Calculated properties

Calculations on Mo3IrCuAl3 (P3m1) with sX-LDA yield a computed E_g of 0.00 eV.
Calculations on corundum-type vanadium sesquioxide (biaxially strained by -3.6% in the (10-10) plane) with r2SCAN yield a lowest Γ-point phonon frequency excluding acoustic modes (imaginary reported as negative) of 229.4 cm⁻¹.